Computed values

Task: estimate the r2SCAN ΔSCF result for a Zn atom (neighbours O at 1.80, 1.89 and 2.10 Å; nearest metal Ga at 2.63 Å; 2.49 Å from the defect) at an O vacancy (charge +2; the missing O was bonded to 2 Ga and 2 Zn; nearest metals Zn at 1.8 Å, Zn at 2.5 Å, Ga at 2.5 Å, Ga at 2.6 Å and Zn at 3.5 Å) in InGaZnO4 (amorphous, low density, 5.24 g/cm³) (remark: not checked against measurements; a learned potential made the glass; includes a lasting rearrangement of the glass; without the cell's charged background, about 0.2 eV higher per unit of positive charge).
Answer: core-level Zn 2p binding-energy shift (relative to its element's mean in the defect-free film) 0.92 eV